DFT results

crystal & case & method & remark & potential energy relative to the slab at rest and the projectile at infinity [eV] \\
\hline
clean Si(100)-p(2×2) asymmetric-dimer surface after addition of 13.5 F/nm² & one impact of a neutral 75 eV Ar atom, 0° incidence, aimed 0.1 Å from the midpoint of the widest opening between the uppermost atoms, line of flight 1.44 Å from a F atom lying 0.5 Å beneath the top and 0.89 Å from a Si atom lying 3.5 Å beneath the top, T_slab = 0 K, at the force maximum on the projectile & RPBE on r²SCAN geometries & not checked against measurements; one trajectory, not a mean & 33.73 \\
reconstructed F-terminated a-SiO2 surface & one impact of a neutral 25 eV H atom, incidence along the surface normal, lateral distance 0.56 Å to the F atom 1.4 Å below the top and 0.92 Å to the Si atom 2.3 Å below the top, slab temperature 0 K, at peak projectile force & RPBE on r²SCAN geometries & not checked against measurements; one trajectory, not a mean; a learned potential made the glass & 20.12 \\